Calculated properties

- Ag2O4W (space group Pnn2, orthorhombic): PBE+D3 (remark: the highest polar mode's) long-wavelength transverse optical (TO) phonon frequency 855 cm-1
- tetragonal BiClO: r2SCAN+D3 (remark: the highest polar mode's) long-wavelength transverse optical (TO) phonon frequency 488 cm-1
- Cs2SO4 (space group Pnma): r2SCANh (remark: the highest polar mode's) long-wavelength transverse optical (TO) phonon frequency 1155 cm-1
- monazite-type LaO4V: DFT-HSE06 (remark: the highest polar mode's) long-wavelength transverse optical (TO) phonon frequency 908 cm-1